DFT-r2SCAN gives the (001) surface plane of BaAcCu4 [C2/m] an E_surf of 0.56 J m-2.

DFT-r2SCAN predicts that MgHf2N3 [P-3m1] has a bulk modulus B_0 of 221 GPa.

DFT-r2SCAN predicts that the (211) surface plane of TiO2 [Pbca] has an E_surf of 1.08 J m-2. As measured, TiO2 (rutile, P42/mnm) has a mean surface energy of 2.2 J/m² (anhydrous surface).

DFT-r2SCAN gives the (110) surface plane of Hf2TiO6 [Pbca] an E_surf of 1.58 J m-2.

r²SCAN+rVV10 predicts that AgCuCdSnSe4 [I-4] has an E_f of -0.40 eV atom⁻¹.

DFT-r2SCAN predicts that Sr3Ag2Ga9 [Immm] has an E_f of -0.41 eV atom⁻¹.

DFT-r2SCAN gives Pt17Ge9 [Cm] an E_f of -0.37 eV atom⁻¹.

DFT-r2SCAN predicts that HfAs2O7 [C2] has a theoretical density of 5.19 g cm⁻³, an energy relative to the most stable decomposition products of 8 meV/atom and an atomization energy per atom of 5.24 eV atom⁻¹.